DFT results

At the r²SCAN+SOC level, Cu2In (space group I4/mmm) shows an electronic density of states near the Fermi level (within about 0.2 eV) of 0.214 states/eV per atom and an average electron speed at the Fermi level of 12.54 10⁵ m/s.
According to vdW-DF3-opt1, S3SeSn2Zn2 (space group Cm) has a me* of 0.63 m0.
According to GAM, In3AlAs2Sb2 (space group P3m1) (+2% uniaxial strain along [0001], other dimensions held) (remark: without LO-TO splitting) has a top zone-centre optical mode of 296 1/cm.
At the PBEsol+SOC level, Al2Cu3Ti (space group P4/mmm) shows a total magnetic moment per atom of 0.1 μB/atom.
According to DFT (r2SCAN), Al2CaSiSn (space group P3m1) has an electronic density of states near the Fermi level (within about 0.2 eV) of 0.154 states/eV per atom, a direction-averaged Drude plasma frequency of 2.263 eV, a ħω_p,ab of 2.619 eV, a ħω_p,c of 1.280 eV, a (ρλ)_avg over directions of 55.32 10⁻¹⁶ Ω m² and a resistivity–mean free path product in the basal plane of 42.80 10⁻¹⁶ Ω m².
At the DFT (r2SCAN) level, CaCd2Te5Zn2 (space group Imm2) shows a me* of 0.14 m0.
At the AM05 level, Ag2Al3Sc (space group P6/mmm) (remark: doubtful: it includes the strain energy of another functional's geometry) shows a formation energy from the elements of -0.2 eV per atom.
At the Stillinger-Weber (force field) level, SSeZn2 (space group I-42d) (remark: without LO-TO splitting) shows a top zone-centre optical mode of 444 1/cm.
At the revTPSS level, In2Ga5AlN8 (space group P3m1) shows a computed energy gap of 0.3 eV.
According to DFT (PBEsol), GaLiPdZr (space group F-43m) has a formation energy from the elements of -0.7 eV per atom.
At the r²SCAN+D4 level, Al3InN3Sb (space group P3m1) (remark: doubtful: it includes the strain energy of another functional's geometry) shows a formation energy from the elements of -0.6 eV per atom.
At the DFT (r2SCAN) level, AgAl2Li (space group P4/mmm) shows an electronic density of states near the Fermi level (within about 0.2 eV) of 0.282 states/eV per atom, an average electron speed at the Fermi level of 7.592 10⁵ m/s, a direction-averaged Drude plasma frequency of 6.199 eV, a ħω_p,ab of 6.801 eV, a ħω_p,c of 4.774 eV and a (ρλ)_avg over directions of 12.87 10⁻¹⁶ Ω m².